formula	space group	functional	result	observed
CaPt2Si	Pnma	r²SCAN	Fermi-level density of states g(E_F) in the presence of SOC 0.33 per eV per atom; atomization energy per atom with SOC 5.25 eV atom⁻¹	-
hexagonal hafnium diboride	-	r²SCAN	Fermi-level density of states g(E_F) in the presence of SOC 0.09 per eV per atom; atomization energy per atom with SOC 7.20 eV atom⁻¹	cohesive energy = 494 kcal/mol (derived from the formation enthalpy)
SnY5Si2	I4/mcm, tetragonal	r²SCAN	Fermi-level density of states g(E_F) in the presence of SOC 0.67 per eV per atom	-
Ti2SbN	P6_3/mmc, hexagonal	r²SCAN	Fermi-level density of states g(E_F) in the presence of SOC 0.47 per eV per atom	-
Ir2Ca3Si3	Pnma, orthorhombic	r²SCAN	Fermi-level density of states g(E_F) in the presence of SOC 0.50 per eV per atom; atomization energy per atom with SOC 4.93 eV atom⁻¹	-
Al6PtLa2	P-3m1, trigonal	r²SCAN	Fermi-level density of states g(E_F) in the presence of SOC 0.52 per eV per atom; atomization energy per atom with SOC 4.44 eV atom⁻¹	-
TaNiIr	P63/mmc	r²SCAN	Fermi-level density of states g(E_F) in the presence of SOC 0.21 per eV per atom; atomization energy per atom with SOC 6.68 eV atom⁻¹	-
Pt5Pd5Mo2	C2/m, monoclinic	r²SCAN	Fermi-level density of states g(E_F) in the presence of SOC 0.71 per eV per atom	-